First-principles data

| compound | symmetry | method | Kurtz–Perry effective second-harmonic generation coefficient d<sub>KP</sub> [pm/V] | largest nonlinear optical coefficient d with fundamental and second harmonic polarised in the same direction [pm/V] | Miller coefficient [pm/V] |
|---|---|---|---|---|---|
| Al2CS | P-4m2 | r2SCAN | 6.36 | 8.69 | 0.044 |